Calculated properties

Formula; Symmetry; Theory; Remark; Result; lab value
tetragonal V2Ir3Zn intermetallic; #123; DFT (r2SCAN); metallic, and in good metals electrons carry most of the heat; "B/G 2.05; longitudinal sound velocity 5.30 km/s; transverse wave speed cT 2.88 km/s; average acoustic velocity 3.21 km/s; characteristic Debye temperature Θ 399 K; minimum lattice thermal conductivity 1.1 W/mK"; -
MgRuO4; P2/c; DFT (r2SCAN); -; "electron effective mass for density of states calculations 3.0 m₀; effective density of states in the conduction band at room temperature 1.3e+20 per cm³; E(next same-spin CB) − E(lowest CB) 0.10 eV; valence-band hole effective mass 7.1 m₀; hole DOS mass mdh 7.6 m₀; 300 K effective density of valence-band states NV 5.2e+20 per cm³"; -
orthorhombic Pd8Bi2S (palladium bismuth sulfide); #71; hybrid DFT (HSE06); -; computed band gap in the presence of spin-orbit coupling 0.00 eV; -
rhombohedral Cs2Pa3OsO12 (cesium protactinium osmium oxide); #166; DFT (r2SCAN); -; "bare plasma frequency ωpl 0.25 eV; root-mean-square Fermi velocity 0.68 ×10⁵ m/s; ρ0 × λ 615 ×10⁻¹⁶ Ω m²; lowest free-carrier plasma energy 0.19 eV; ωp,max 0.27 eV; resistivity–mean free path product along the best axis 514 ×10⁻¹⁶ Ω m²"; -
tetragonal CaSc2Mg intermetallic; #99; DFT (r2SCAN); -; electronic density of states at the Fermi level N(EF) 0.80 per eV per atom; -
monoclinic UZrSe4 (uranium zirconium selenide); #12; hybrid DFT (HSE06); -; computed bandgap 1.3 eV; -
orthorhombic SrHf2F11 (strontium hafnium fluoride); #72; hybrid DFT (HSE06); -; computed Eg (one spin channel) 9.27 eV; -
monoclinic S2SeSr6Te3; #12; r2SCAN+rVV10; -; electron effective mass 0.39 m₀; -
KNbV2O8; Pnma; DFT (r2SCAN); -; "average QTAIM atomic volume of K 20.9 Å³; average QTAIM atomic volume of Nb 8.9 Å³; average QTAIM atomic volume of V 7.6 Å³; average QTAIM atomic volume of O 16.7 Å³"; -
monoclinic Cs6Fe2O5 (cesium iron oxide); #12; r2SCAN+U+rVV10; -; "B/G 2.95; longitudinal sound velocity 3.12 km/s; transverse wave speed cT 1.51 km/s; average acoustic velocity 1.69 km/s; characteristic Debye temperature Θ 172 K; minimum lattice thermal conductivity 0.40 W/mK"; -
monoclinic Li3O8P2W; #12; r2SCAN+U; -; mean atomic volume 10 Å^3/atom; -
cubic TiIr2Zn intermetallic; #225; DFT (r2SCAN); -; "L* value 79; colour parameter a* 3; b* (CIELAB color) 8; metric chroma C*ab 8"; -
rhombohedral potassium hexahydroxostannate; #148; DFT (r2SCAN); -; "principal EFG component Vzz at the O site 10.7 ×10²¹ V/m²; asymmetry parameter of the electric field gradient at O 0.83; O quadrupolar coupling constant CQ (absolute value) 6.65 MHz; highest-frequency O NQR line 1.81 MHz; principal EFG component Vzz at the H site 3.64 ×10²¹ V/m²; asymmetry parameter of the electric field gradient at H 0.04"; -
orthorhombic Ge2La3Pd4Si2; #71; DFT (r2SCAN); -; mean atomic volume 21 Å^3/atom; -
rhombohedral Mn3SnBr8 (manganese tin bromide); #166; hybrid DFT (HSE06); -; computed bandgap 3.4 eV; -
monoclinic PMN; #8; r2SCAN shifted to the HSE06 gap; -; "refractive index along the c axis at 589 nm 2.38; refractive index nb at 589 nm 2.47; a-axis refractive index at 589 nm 2.47"; "Pb3MgNb2O9 (Pm-3m): refractive index = 2.56 (single crystal, at 630 nm, 298 K, zero electric field); Pb3MgNb2O9 (perovskite, Pm-3m): refractive index = 2.56 (single crystal)"